Calculated properties

Within r²SCAN molecular dynamics, one impact of a neutral 50 eV Ar atom on α-cristobalite SiO$_2$(101) with 4.9 single silanols per nm² (normal incidence aimed 0.60 Å from H and 1.31 Å from O, these being 0.1 Å above and 0.3 Å below the top respectively, slab at 0 K) (remark: one trajectory, not a mean) is found to have a distance of closest approach between the projectile and any H atom of 1.37 angstrom, a distance of closest approach between the projectile and any O atom of 1.75 angstrom and a distance of closest approach between the projectile and any Si atom of 1.70 angstrom.